formula, case, functional, remark, result
an O vacancy with added 2 H near the interface of Al2O3 on GaN(0001), "4.8 Å into the amorphous Al2O3 from interface 1, the Ga face, (0001), of GaN against Al2O3", HISS, one site in one model; a lower state of another sort isn't counted; a lower structure may be missing; the passivant doesn't stay bonded at the defect; a nearby site is lower; not checked against measurements, binding energy (positive if bound) relative to 2 free H atoms (Fermi level at the VBM of GaN) 8.17 eV
N vacancy decorated with 2 H atoms in the interfacial region of Si3N4 on the polar faces of GaN, "d = 6.0 Å into GaN, interface 2: N-polar GaN(000-1)/Si3N4", HISS, one site in one model; its depth differs with its charge; not checked against measurements, binding energy (positive if bound) relative to 2 free H atoms (charge +3 before and after) 7.16 eV; binding energy (positive if bound) relative to 2 free H atoms (charge +2 before and after) 5.10 eV; binding energy (positive if bound) relative to 2 free H atoms (Fermi level at the VBM of GaN) 7.16 eV; binding energy (positive if bound) relative to 2 free H atoms (Fermi level at mid-gap of GaN) 4.54 eV
O vacancy with 2 H atoms added near the interface between orthorhombic Hf0.5Zr0.5O2(100) and amorphous SiO2, "3.0 Å from interface 1, on the orthorhombic Hf0.5Zr0.5O2 side", HISS, one site in one model; a nearby site is lower; a lower state of another sort isn't counted; the passivant doesn't stay bonded at the defect; its depth differs with its charge; not checked against measurements, binding energy (positive if bound) relative to 2 free H atoms (Fermi level at the VBM of orthorhombic Hf0.5Zr0.5O2) 11.25 eV; binding energy (positive if bound) relative to 2 free H atoms (Fermi level at mid-gap of orthorhombic Hf0.5Zr0.5O2) 4.81 eV
O vacancy decorated with 2 H atoms in the interfacial region of amorphous Al2O3 on monolayer MoS2, 1.5 Å into the a-Al2O3 from interface 1, HSE06+D3(BJ), one site in one model; includes a wider rearrangement of the stack; a lower structure may be missing; the passivant doesn't stay bonded at the defect; an unsure charge correction; not checked against measurements, binding energy (positive if bound) relative to 2 free H atoms (Fermi level at the VBM of monolayer MoS2) 8.07 eV; binding energy (positive if bound) relative to 2 free H atoms (Fermi level at mid-gap of monolayer MoS2) 5.95 eV
"Al-deficient site (V_Al) with 2 H added, close to the a-Al2O3/a-InGaZnO4 interface", 1.8 Å into the a-Al2O3 from interface 1, DFT-HSE06, one site in one model; not checked against measurements, binding energy (positive if bound) relative to 2 free H atoms (charge 0 before and after) 10.35 eV; binding energy (positive if bound) relative to 2 free H atoms (charge -1 before and after) 10.30 eV; binding energy (positive if bound) relative to 2 free H atoms (Fermi level at the VBM of amorphous InGaZnO4) 11.06 eV
an O vacancy with added 2 H near the interface of monoclinic HfO2(001) on amorphous SiO2, 2.5 Å into the monoclinic HfO2 from interface 1, HISS, one site in one model; the passivant doesn't stay bonded at the defect; its depth differs with its charge; not checked against measurements, binding energy (positive if bound) relative to 2 free H atoms (Fermi level at the VBM of monoclinic HfO2) 11.00 eV
O vacancy decorated with 2 H atoms in the interfacial region of SiO2 on the polar faces of Al0.25Ga0.75N, d = 1.0 Å into a-SiO2 from the metal-polar (0001) Al0.25Ga0.75N interface (#1), DFT-HSE06, one site in one model; not checked against measurements, binding energy (positive if bound) relative to 2 free H atoms (charge +1 before and after) 5.01 eV; binding energy (positive if bound) relative to 2 free H atoms (charge 0 before and after) 5.94 eV; binding energy (positive if bound) relative to 2 free H atoms (Fermi level at the CBM of Al0.25Ga0.75N) 5.94 eV
normal Si–Si bond plus 2 extra H atoms near the interface of SiO2 with Si0.75Ge0.25(001) pseudomorphically strained to Si, "Si0.75Ge0.25 side of interface 1, d = 1.6 Å", DFT-r2SCAN, one site in one model; includes a wider rearrangement of the stack; its depth differs with its charge; not checked against measurements, binding energy (positive if bound) relative to 2 free H atoms (charge 0 before and after) 4.48 eV; binding energy (positive if bound) relative to 2 free H atoms (Fermi level at the VBM of Si0.75Ge0.25) 4.48 eV; binding energy (positive if bound) relative to 2 free H atoms (Fermi level at mid-gap of Si0.75Ge0.25) 4.48 eV; binding energy (positive if bound) relative to 2 free H atoms (Fermi level at the CBM of Si0.75Ge0.25) 4.48 eV
"O-deficient site (V_O) with 2 H added, close to the a-ZrO2/a-SiO2 interface", 0.3 Å into the a-ZrO2 from interface 1, HISS, one site in one model; a lower structure may be missing; not checked against measurements, binding energy (positive if bound) relative to 2 free H atoms (charge +2 before and after) 4.95 eV
an O vacancy with added 2 H near the interface of SiO2 on the polar faces of 4H-SiC (model 3), "0.8 Å into the amorphous SiO2 from interface 1, the Si face, (0001), of 4H-SiC against SiO2", DFT-r2SCAN, one site in one model; not checked against measurements, binding energy (positive if bound) relative to 2 free H atoms (charge +2 before and after) 7.23 eV; binding energy (positive if bound) relative to 2 free H atoms (charge +1 before and after) 6.46 eV; binding energy (positive if bound) relative to 2 free H atoms (charge 0 before and after) 5.15 eV; binding energy (positive if bound) relative to 2 free H atoms (Fermi level at the VBM of 4H-SiC) 6.00 eV; binding energy (positive if bound) relative to 2 free H atoms (Fermi level at mid-gap of 4H-SiC) 5.15 eV; binding energy (positive if bound) relative to 2 free H atoms (Fermi level at the CBM of 4H-SiC) 5.15 eV
"O-deficient site (V_O) with 2 H added, close to the a-HfO2/a-InGaZnO4 interface", 6.3 Å into the a-InGaZnO4 from interface 1, HISS, one site in one model; a nearby site is lower; a lower state of another sort isn't counted; a lower structure may be missing; the passivant doesn't stay bonded at the defect; includes a wider rearrangement of the stack; its depth differs with its charge; not checked against measurements, binding energy (positive if bound) relative to 2 free H atoms (charge +2 before and after) 6.01 eV
an O vacancy with added 2 H near the interface of amorphous SiO2 on amorphous InGaZnO4 (model 2), 3.2 Å into the amorphous InGaZnO4 from interface 1, DFT-HSE06, one site in one model; the defect moves or rebonds away from this site; a lower state of another sort isn't counted; an unsure charge correction; a lower structure may be missing; the passivant doesn't stay bonded at the defect; its depth differs with its charge; not checked against measurements, binding energy (positive if bound) relative to 2 free H atoms (charge +2 before and after) 4.94 eV